{"formula": "Pt2Si", "sg": "I4/mmm, no. 139", "xc": "PBEsol + non-self-consistent spin-orbit coupling on rescaled r2SCAN geometries", "remark": "not checked against measurements", "bulk ballistic conductance per area at 300 K (along [001]) [×10¹⁵ S/m²]": 0.929}
{"formula": "PdSi", "sg": "Pnma, no. 62", "xc": "RPBE on rescaled r2SCAN geometries", "remark": "not checked against measurements", "bulk ballistic conductance per area at 300 K (along [010]) [×10¹⁵ S/m²]": 0.486}
{"formula": "Ru2Al3", "sg": "I4/mmm, no. 139", "xc": "PBEsol + non-self-consistent spin-orbit coupling on rescaled r2SCAN geometries", "remark": "not checked against measurements", "bulk ballistic conductance per area at 300 K (along [1-1-1]) [×10¹⁵ S/m²]": 0.318}